Crystal, Symmetry, System, Functional, Remark, Bulk modulus B [GPa]
monoclinic PbPtO4, "P2/m, monoclinic", constrained to the SnPtO4 lattice, SevenNet-l3i5 (machine-learned potential), -, 185
PbIn2O4, Fd-3m, on the lattice of CaIn2O4, DFT (PBEsol), -, 170
La4SbAs2Te, P2/m, -, hybrid DFT (HSE06), -, 64
tetragonal AgSc2AsSe2, "I-4m2, tetragonal", constrained to the AgIn2AsSe2 lattice, PET-OMat-S (machine-learned potential), -, 43
hexagonal CoPtFe6, "P-6m2, hexagonal", -, EAM (force field), not the ground state, 148
Pd6Au5In, P2/m, -, MACE-MPA-0 (machine-learned potential), -, 137
monoclinic Ca3Al2P4, "C2/c, monoclinic", -, DFT (r2SCAN), -, 63
monoclinic Pd3Cu7, "C2/m, monoclinic", -, MACE-MPA-0 (machine-learned potential), -, 142
tetragonal LaSc4Ga5, "P4/mmm, tetragonal", -, PET-OMAD-S (machine-learned potential), -, 75
CoPd4Ni2Cu, P4mm, -, PET-OMat-S (machine-learned potential), -, 164
monoclinic C5H5F3GaN, "P2_1/c, monoclinic", -, rVV10, -, 15
trigonal ordered In0.5Al0.5WO4, "P-3m1, trigonal", -, DFT (PBEsol), -, 45
monoclinic ordered Hf0.5Zr0.5O2, "Pm, monoclinic", -, hybrid DFT (HSE06), -, 240
cubic LiPtSn, "F-43m, cubic", -, hybrid DFT (HSE06), -, 87
rhombohedral B3Al5As3P5, "R3m, rhombohedral", -, PET-MAD-S 1.6 (machine-learned potential), -, 93
CaNi5AlGa, Cmcm, -, PET-OMat-S (machine-learned potential), -, 110